| Formula | Space group | Method | Result |
|---|---|---|---|
| Mg3Ag2Ga4Al2 | P-3m1 | r²SCAN | Ag–Ga nearest-neighbor distance 2.58 Å; Ga–Al nearest-neighbor distance 2.61 Å; Mg–Ga nearest-neighbor distance 2.82 Å |
| Sc2Fe3Si | R-3m | r²SCAN | Fe–Si nearest-neighbor distance 2.48 Å; Sc–Fe nearest-neighbor distance 2.91 Å |
| CoFeAlS4 | P4122 | r²SCAN | Co–S nearest-neighbor distance 2.27 Å; Fe–S nearest-neighbor distance 2.30 Å; Al–S nearest-neighbor distance 2.39 Å |
| Nb4MoSe9S | R3m | r2SCAN+rVV10 | Nb–S nearest-neighbor distance 2.48 Å; Mo–Se nearest-neighbor distance 2.55 Å; Nb–Se nearest-neighbor distance 2.60 Å |
| MoSeS3Cl | P-1 | r2SCAN+rVV10 | d_NN(S–S) 2.02 Å; Mo–S nearest-neighbor distance 2.40 Å; Se–S nearest-neighbor distance 2.41 Å; Se–Cl nearest-neighbor distance 2.46 Å |
| TaVRu | P4/nmm | r²SCAN | d_NN(V–V) 2.57 Å; V–Ru nearest-neighbor distance 2.67 Å; Ta–Ru nearest-neighbor distance 2.69 Å |
| (NH4)3KCu2Cl8·4H2O | P-4 | r2SCAN+U+rVV10 | O–H nearest-neighbor distance 0.98 Å; N–H nearest-neighbor distance 1.03 Å; Cu–O nearest-neighbor distance 1.95 Å; H–Cl nearest-neighbor distance 2.11 Å; Cu–Cl nearest-neighbor distance 2.27 Å; K–Cl nearest-neighbor distance 3.26 Å |
| Rb2Pd3P2 | C2 | r2SCAN+rVV10 | Pd–P nearest-neighbor distance 2.27 Å; Rb–Pd nearest-neighbor distance 3.25 Å |
| Ca2Au3Al4Sn | P-4m2 | r²SCAN | Au–Al nearest-neighbor distance 2.47 Å; Al–Sn nearest-neighbor distance 2.72 Å; Ca–Al nearest-neighbor distance 3.31 Å |
| LaRh2Al9 | I4_1/amd | r²SCAN | Rh–Al nearest-neighbor distance 2.59 Å; La–Al nearest-neighbor distance 3.35 Å |
| Ra2OIF | C2/m | r2SCAN+rVV10 | Ra–O nearest-neighbor distance 2.61 Å; Ra–F nearest-neighbor distance 2.66 Å; Ra–I nearest-neighbor distance 3.74 Å |
| C10H7N3O5Zn | Cc | r2SCAN+rVV10 | O–H nearest-neighbor distance 0.98 Å; C–H nearest-neighbor distance 1.08 Å; C–O nearest-neighbor distance 1.24 Å; C–N nearest-neighbor distance 1.31 Å; d_NN(C–C) 1.38 Å; Zn–O nearest-neighbor distance 1.92 Å |